scalar-relativistic CCSD(T) run on an isolated pair of neutral H and Ne atoms, lowest electronic state found, classical scattering by the repulsive part of the potential, by centre-of-mass energy (remark: not checked against measurements) finished: momentum-transfer cross section (at 100 eV) = 0.406 Å², momentum-transfer cross section (at 300 eV) = 0.170 Å², momentum-transfer cross section (at 1000 eV) = 0.0476 Å²
scalar-relativistic ωB97M-V run on an isolated pair of neutral In and Tl atoms, lowest electronic state found, classical scattering by the repulsive part of the potential, by centre-of-mass energy (remark: not checked against measurements) finished: momentum-transfer cross section (at 100 eV) = 5.88 Å², momentum-transfer cross section (at 300 eV) = 3.89 Å², momentum-transfer cross section (at 1000 eV) = 2.23 Å², momentum-transfer cross section (at 3000 eV) = 1.26 Å²
scalar-relativistic LDA run on isolated P⁰–Se⁰ atom pair, collision treated classically, repulsive wall only, lowest state found, as a function of relative translational energy (remark: not checked against measurements) finished: momentum-transfer cross section (at 100 eV) = 3.53 Å², momentum-transfer cross section (at 300 eV) = 2.03 Å², momentum-transfer cross section (at 1000 eV) = 1.02 Å², momentum-transfer cross section (at 3000 eV) = 0.477 Å²
scalar-relativistic PBE0 run on isolated Be⁰–Br⁰ atom pair, collision treated classically, repulsive wall only, lowest state found, as a function of relative translational energy (remark: not checked against measurements) finished: momentum-transfer cross section (at 100 eV) = 2.19 Å², momentum-transfer cross section (at 300 eV) = 1.11 Å², momentum-transfer cross section (at 1000 eV) = 0.475 Å², momentum-transfer cross section (at 3000 eV) = 0.181 Å²